Calculated properties

CuAu-I ordered InGaAs2 [P-4m2], S on As's site next to a vacancy of Ga, an ordered alloy, in its lowest form at each charge by HSE06 (remark: not checked against measurements) → change in formation energy at a hydrostatic volume change of -1.5% (charge 0) -62 meV, change in formation energy at a hydrostatic volume change of +1.5% (charge 0) 26 meV, change in formation energy at +2% biaxial strain in the (001) plane (charge 0) -86 meV, change in formation energy at -1% strain under uniaxial stress along [100] of the tetragonal cell in the most favourable orientation (charge 0) -26 meV, change in formation energy at +1% strain under uniaxial stress along [100] of the tetragonal cell in the most favourable orientation (charge 0) -36 meV
gas-phase silylation Mo((CH3)3CN)2Cl2 + SiH4 → Mo((CH3)3CN)2(SiH3)Cl + HCl by PW6B95-D3(BJ)//ωB97X-D3(BJ) (remark: not checked against measurements) → reaction enthalpy at 298 K 95.0 kJ/mol
Ag(111) + 13.9 Br/nm² (adsorbed on the bare surface), reaction Br(g) → Br(surface), 0.86 nm^2 surface supercell by r2SCAN+rVV10 (remark: this method missed its lab check; a rebuilt layer, which a real surface needn't reach) → mean reaction energy (from zero up to this coverage) -2.51 eV
wurtzite aluminium nitride, scandium–nitrogen defect pair (Sc_Al–N_i), charge +1, spin 1, about Cs symmetry, nucleus: N with 1 N at 1.26 Å, 1 Al at 1.83 Å and 1 Sc at 2.14 Å, part of the defect and with the most spin by HSE06 → net p spin on the atom (in its PAW sphere) 0.614 electrons
β-trisilicon tetranitride, titanium–vacancy defect pair (Ti_Si–Va_N), N site type: 3 × Si at mean 1.73 Å, spin polarization 0 μB at q = +3 and 1 μB at q = +2, metastable minimum used for q = +3 by r2SCAN (remark: one charge is never the lowest (negative U); one charge would lose its carrier to a band; from an extrapolated curve; such barriers missed their lab check, and real ones can be far lower) → Marcus capture barrier (hole capture at charge +2) 0.47 eV
4H-SiC [P63mc], Ga on Si's site next to interstitial F, 4H polytype, charge -1, spin 1/2, on the hexagonal site of Si, about C1 symmetry, nucleus: Ga with 3 C at 1.93 to 2.00 Å and 1 F at 1.95 Å, part of the defect, 2.51 Å from the atom with the most spin by r2SCAN on HSE06 geometries (remark: this charge is never the stable one; the isotropic part lacks core polarization; in a test radical the isotropic part was over 25% off the all-electron value) → isotropic ⁶⁹Ga hyperfine coupling a -78.3 MHz, axial ⁶⁹Ga hyperfine coupling b (A∥ = a + 2b) 16.5 MHz
m-zirconium(IV) oxide, arsenic on the oxygen site (As_O), O site type: 3 × Zr at mean 2.09 Å, spin polarization 1 μB at q = +6 and 0 μB at q = +5, metastable minimum used for q = +5 by HSE06 (remark: it has rearranged away from the named sites; one charge is never the lowest (negative U); an unsure charge correction; the host also self-traps holes; such barriers missed their lab check, and real ones can be far lower) → classical capture barrier from the configuration-coordinate curves (hole capture at charge +5) 0.01 eV, Marcus capture barrier (hole capture at charge +5) 0.02 eV
SiH2Cl2 adsorbed on Si-terminated CoSi2(111) precovered with 3.4 acac per nm², 1.49 nm² cell, acac: acetylacetonate by optB88-vdW//rev-vdW-DF2 (remark: the same calculation in rev-vdW-DF2 missed its lab check on clean surfaces; the surface itself rearranges; the layer rearranges into a lower form than its reference; an adsorbed state may be short-lived; the layer has a lower arrangement that the search missed; the clean surface's cell may differ in width) → change in adsorption energy from the clean surface (positive if weaker) 0.09 eV
otherwise clean germanium (001)-(2×1) surface, reaction SbH* → Sb* + H* (decomposition of an adsorbed fragment; the group's H moves to a surface Ge atom that is two bonds from its site) bridging the two atoms of one dimer (Ge and Ge), periodic surface cell, 2.56 nm² by r2SCAN+rVV10 → H-Ge distance at the transition state (a bond that the reaction forms) 1.65 Å, Sb-H distance at the transition state (a bond that the reaction breaks) 2.50 Å, lower bound on the transition state's imaginary frequency 459 cm-1
reaction Ni(CH2CHCH2)(Cp)* → Ni(CH2CHCH2)* + (Cp)* on Al-terminated NiAl(100) by r2SCAN+rVV10//rev-vdW-DF2 (remark: this method puts whole depositions too far uphill) → reaction energy (each species adsorbed separately) -1.31 eV
hydroxylated α-Al2O3(1-102), with 4.1 terminal OH and 4.1 bridging OH per nm², Cl atom (bonded to Al of the surface; accepting 2 H bonds from O) of reacted SiMe3Cl (split into C3H9Si (on O) and Cl (on Al)), coverage 0.82 per nm² by r2SCAN+rVV10 (remark: other products may be lower) → bond length Cl-Al (to the surface) 2.31 Å, shortest hydrogen-bond length from H to its acceptor (accepted from O) 1.86 Å, height above the adsorbate-free surface's top heavy atom 0.7 Å
TaN [Fm-3m], cleavage on the (111) plane, cut between atomic planes 1.27 Å apart, with Ta outermost on one side and N on the other, reconstructed in a cell of 3.11 × 5.38 Å by r2SCAN+rVV10 on r2SCAN geometries (remark: not checked against measurements; in r2SCAN the structure is unstable, or nearly so, even before it's strained; may depend on the slab's thickness; the slab may have begun to change phase, so it may depend on the thickness; the clean faces are a reconstruction, which may need heat to form; the slab has begun to turn into another phase) → relaxed work of separation (both faces together, for the lowest structure found in r2SCAN) 1.439 J/m²
interstitial O near the interface of amorphous HfO2 on amorphous InGaZn4O7, 1.0 Å into the amorphous InGaZn4O7 from interface 2, bonded to 2 O at charge +2, bonded to 2 Hf + 1 Zn at charge -2, Fermi level at the VBM of amorphous InGaZn4O7, against O2 molecules by r2SCAN (remark: one site in one model; not converged with the cell's size; its depth differs with its charge; not checked against measurements) → formation energy (charge -1) 1.97 eV
formation of [Zn(C6H15NO3)(H2O)2]²⁺ from [Zn(H2O)6]²⁺ and C6H15NO3 with release of 4 H2O in aqueous solution, ligand, in any protonation state: triethanolamine by PBE0-D3(BJ)/SMD//B3LYP-D4 with 12 explicit outer waters (remark: the same calculation in ωB97M-V/SMD missed its lab check; the method's mean absolute error on like measurements is 3.3 log units) → log10 of the binding constant at 25 °C 8.8
reaction Cu(P(CH3)3)Cp(g) + 2 AlH3(N(CH3)3)(g) → CuAl(s) + AlCp(g) + 2 N(CH3)3(g) + P(CH3)3(g) + 3 H2(g) by ωB97M(2) with measured sublimation enthalpies and rev-vdW-DF2's formation energy of the solid (remark: the same calculation in ωB97M-V missed its lab check) → reaction enthalpy at 298 K 0.76 eV
bare TiN(100), reaction SiH2(NHtBu)2 → SiH2(NHtBu)* + NHtBu* (dissociative adsorption), 1.16 nm² cell by rev-vdW-DF2//r2SCAN+rVV10 (remark: r2SCAN+rVV10 missed its lab check on barriers; a higher saddle may lie on the way; its electronic state is in doubt; the saddle may be that of another motion) → activation barrier (from the adsorbed state) 1.23 eV, transition-state energy (relative to the separated reactants) -0.92 eV, reverse barrier 0.09 eV, overall barrier (largest rise from any state to a later one) 1.23 eV
Cu_Si substitutional defect at the coincidence-site interface of B20-type CoSi(001) and Ti-terminated TiN(111), Γ = 1/1.15 atoms/nm², 6:15 interface supercell, twisted by 0°, TiN lattice strained 1.5% and -2.4% by RPBE (remark: the same calculation in r2SCAN missed its lab check; an idealized interface, with no sites tried inside the TiN; the interface was relaxed in a higher electronic state; the conductor would break within itself first) → Rice-Wang change in the work of separation per solute atom (negative if embrittling) (solute on the TiN fracture surface) 1.06 eV
a-In–Ga–Zn–O with cation ratio In:Ga:Zn = 3:2:1, O atom (bonded to 1 In, 1 Ga and 1 Zn; 3.86 Å from the defect) at interstitial H (charge -1; as a hydroxyl; nearest metals Ga at 2.3 Å, Ga at 2.6 Å, Zn at 2.6 Å, Ga at 2.7 Å and In at 2.9 Å) by r2SCAN (remark: such values missed their lab check; a learned potential made the glass; it may ionize in a larger cell; metals trap two of the electrons, and in HSE06 such forms are almost never as stable as charge +1) → quadrupole coupling C_Q of ¹⁷O 5.59 MHz, field-gradient asymmetry η 0.40
amorphous In-Ga-Zn oxide (In:Ga:Zn = 2:1:2), O atom (bonded to 2 In and 1 Zn; 1.71 Å from the defect) at interstitial H (charge -1; as a hydroxyl; nearest metals Zn at 2.5 Å, In at 2.7 Å, In at 2.8 Å, In at 3.0 Å and Zn at 3.1 Å) by HSE06 on r2SCAN geometries (remark: such values missed their lab check; a learned potential made the glass; metals trap two of the electrons, and in HSE06 such forms are almost never as stable as charge +1; includes a lasting rearrangement of the glass) → quadrupole coupling C_Q of ¹⁷O 4.49 MHz
one Ag adatom on the Cu(110) surface biaxially compressed by 1.5% by r2SCAN+rVV10 → energy change on exchange with a surface atom 0.233 eV
tungsten mononitride [#221], magnesium on the tungsten site (Mg_W), element-rich limits at μi = μi(pure element) or where a vacancy formation energy reaches zero, other compounds neglected by PBEsol on r2SCAN geometries (remark: not checked against measurements) → solution energy (W-rich, Mg from bulk Mg) 1.41 eV, solution energy (N-rich, Mg from bulk Mg) 0.32 eV
amorphous Ga-Zn mixed oxide with a molar Ga-to-Zn ratio of 1:1, O atom (bonded to 1 Ga and 2 Zn; 2.69 Å from the defect) at an O vacancy holding one H (charge -1; as H on metal; the missing O was bonded to 2 Ga and 1 Zn; nearest metals Ga at 1.4 Å, Ga at 2.0 Å, Zn at 2.0 Å, Ga at 3.3 Å and Ga at 3.5 Å) by HSE06 on r2SCAN geometries (remark: such values missed their lab check; a learned potential made the glass; metals trap two of the electrons; includes a lasting rearrangement of the glass) → quadrupole coupling C_Q of ¹⁷O 4.83 MHz
cubic diamond (carbon), hafnium substitutional (Hf_C), most stable geometry for each charge state by DD-r2SCAN → lowest principal value of the elastic dipole (positive if it expands the crystal) (charge -1, Fermi level at the valence band top) 41.1 eV, middle principal value of the elastic dipole (positive if it expands the crystal) (charge -1, Fermi level at the valence band top) 52.0 eV, highest principal value of the elastic dipole (positive if it expands the crystal) (charge -1, Fermi level at the valence band top) 52.0 eV
a-In–Ga–Zn–O with cation ratio In:Ga:Zn = 5:1:6, In atom (neighbours O at 2.06, 2.15, 2.18 and 2.32 Å; H at 1.81 Å; nearest metal Zn at 3.10 Å; 1.81 Å from the defect) at an O vacancy with one H 2.5 Å away (charge -1; as H on metal; the missing O was bonded to 3 In; the metals nearest to the vacant site are In at 1.9 Å, In at 2.2 Å, In at 2.4 Å, In at 2.5 Å and Ga at 3.6 Å) by r2SCAN ΔSCF (remark: not checked against measurements; a learned potential made the glass; it may ionize in a larger cell; metals trap two of the electrons, and in HSE06 such forms are almost never as stable as charge +1; includes a lasting rearrangement of the glass; without the cell's charged background, about 0.2 eV higher per unit of positive charge) → core-level In 3d binding-energy shift (relative to its element's mean in the defect-free film) 0.24 eV